Relaxed structures from a DFT study of the aqueous equilibrium [Rh(NH3)2(H2O)4]³⁺ + NH3 ⇌ [Rh(NH3)3(H2O)3]³⁺ + H2O

They can include metastable forms and fragments. Learned potentials proposed many of the starting structures.

A dissolved species (15 H, 3 N, 3 O and 1 Rh atoms, charge +3, singlet), relaxed in B3LYP-D4 in a continuum of water:
22
pbc="F F F"
Rh 0.085 0.051 -0.051
N -0.699 1.07 1.525
H -1.248 0.48 2.16
H -1.314 1.829 1.211
H 0.051 1.498 2.081
N -1.695 -0.873 -0.384
H -2.371 -0.229 -0.81
H -2.126 -1.242 0.471
H -1.58 -1.662 -1.03
N 0.652 -1.46 1.184
H 1.458 -1.186 1.757
H 0.927 -2.286 0.643
H -0.09 -1.755 1.829
O -0.415 1.655 -1.319
O 0.9 -1.031 -1.661
O 1.922 1.016 0.315
H -1.344 1.945 -1.296
H -0.216 1.485 -2.256
H 0.563 -0.757 -2.533
H 1.869 -0.961 -1.721
H 2.701 0.526 -0.005
H 1.97 1.891 -0.11

A dissolved species (15 H, 3 N, 3 O and 1 Rh atoms, charge +3, singlet), relaxed in B3LYP-D4 in a continuum of water:
22
pbc="F F F"
Rh -0.036 0.068 0.005
N 1.844 -0.208 -0.719
H 2.533 0.312 -0.164
H 1.914 0.129 -1.685
H 2.137 -1.191 -0.719
N -0.707 -1.532 -1.054
H -1.636 -1.82 -0.726
H -0.094 -2.353 -0.984
H -0.792 -1.303 -2.05
N 0.374 -1.129 1.596
H 0.916 -1.964 1.348
H 0.912 -0.617 2.304
H -0.491 -1.451 2.045
O 0.674 1.708 1.118
O -1.987 0.32 0.753
O -0.444 1.293 -1.658
H -2.029 0.825 1.584
H 0.987 2.45 0.569
H -1.394 1.393 -1.85
H 0.006 2.09 1.714
H -0.101 2.199 -1.562
H -2.584 0.78 0.137

A dissolved species with 12 outer waters (39 H, 3 N, 15 O and 1 Rh atoms, charge +3, singlet), relaxed in B3LYP-D4 in a continuum of water:
58
pbc="F F F"
Rh -0.413 0.175 0.243
N -1.333 1.421 1.562
H -1.954 0.916 2.215
H -1.908 2.091 1.042
H -0.654 1.966 2.107
N -2.028 -1.076 0.243
H -2.488 -1.042 -0.673
H -2.723 -0.821 0.955
H -1.771 -2.059 0.426
N 0.483 -0.822 1.784
H 1.027 -0.168 2.354
H 1.14 -1.524 1.433
H -0.171 -1.31 2.417
O -1.352 1.294 -1.252
O 0.566 -1.131 -1.104
O 1.281 1.441 0.205
H -1.795 0.756 -1.965
H -0.745 1.972 -1.643
H 0.246 -1.161 -2.045
H 1.53 -0.889 -1.134
H 2.08 0.904 -0.035
H 1.152 2.118 -0.527
O 3.479 -2.613 0.865
H 3.432 -2.521 1.829
H 2.659 -3.097 0.609
O 3.08 -0.386 -0.599
H 3.33 -1.156 -0.019
H 3.813 -0.246 -1.216
O 1.085 -3.68 -0.093
H 0.851 -2.846 -0.561
H 1.246 -4.335 -0.79
O -3.134 -0.381 2.971
H -2.596 -1.152 3.272
H -3.814 -0.246 3.647
O 2.001 4.201 -3.658
H 2.948 4.002 -3.581
H 1.752 3.861 -4.531
O -1.371 -3.864 1.101
H -0.476 -3.947 0.691
H -1.844 -4.683 0.894
O 0.508 3.172 -1.605
H 1.047 3.541 -2.345
H 0.268 3.92 -1.001
O -1.403 -2.441 3.4
H -1.203 -2.943 4.204
H -1.425 -3.094 2.658
O -2.607 -0.419 -2.818
H -3.213 -0.114 -3.51
H -1.855 -0.85 -3.284
O -0.208 -1.417 -3.666
H 0.265 -0.868 -4.312
H -0.088 -2.332 -3.969
O 1.003 3.264 2.276
H 1.735 3.561 2.837
H 1.384 2.607 1.654
O -0.077 4.964 0.368
H -1.023 5.063 0.553
H 0.278 4.428 1.118
